ordered Rb0.2K0.8F (C2/m) by GGA-PBEsol => formation enthalpy -2.70 eV/atom
K2Li4LaAcAs4 (C2/m), +1% isotropic strain within the (001) plane by r²SCAN => longest La–X distance (X = first-shell neighbor) 3.414 Å, out-of-plane strain ε_⊥ for the (001) orientation -0.460 %
ordered Ti0.5Hf0.5B (Amm2) by GGA-PBEsol => formation enthalpy -0.81 eV/atom
CuGaSe2 (P3m1) by MS-PBEl => formation enthalpy -0.34 eV/atom [measured: CuGaSe2 (I-42d): formation enthalpy = -316.6 kJ/mol]